Compound, Symmetry, System, Theory, Remark, Isotropic hyperfine coupling constant of ¹⁷⁷Hf [MHz], b(¹⁷⁷Hf) in A∥ = a + 2b [MHz]
monoclinic HfO2, P2_1/c, "Cu_i, charge +2, spin 1/2, about Ci symmetry, nucleus: Hf with 7 O at 2.04 to 2.23 Å and 1 Cu at 2.55 Å, 2.55 Å from the atom with the most spin, mean of 2 alike", hybrid DFT (HSE06), hardly checked against measurements for such a metal; the isotropic part lacks core polarization, -5.49, -0.32